Computed values

We ran GFN1-xTB (tight binding) on Pb4HgTe5 in I4/mmm and found that its Voigt–Reuss–Hill shear modulus is 44.55 GPa, its isotropic Young's modulus in the Voigt–Reuss–Hill (VRH) scheme is 114.5 GPa, its single-crystal elastic constant C11 is 152.5 GPa, its single-crystal elastic constant C12 is 122.0 GPa, its single-crystal elastic constant C13 is -3.89 GPa and its single-crystal elastic constant C33 is 265.3 GPa.
We ran r2SCAN meta-GGA on Tl2O6BrCl in R3m and found that its Voigt–Reuss–Hill shear modulus is 11.30 GPa, its isotropic Young's modulus in the Voigt–Reuss–Hill (VRH) scheme is 29.14 GPa, its single-crystal elastic constant C11 is 46.36 GPa, its single-crystal elastic constant C12 is 19.35 GPa and its single-crystal elastic constant C13 is 16.69 GPa.